Computed values

## Nb at the (11-22)[1-100] symmetric tilt grain boundary of hcp Ru, solute concentration at the boundary of 1 atom/0.95 nm²
DFT-PBEsol results
remark: the same calculation in r2SCAN missed its lab check
min E_seg vs. substitutional solute in bulk Ru (E_seg < 0: segregation favored): -0.37 eV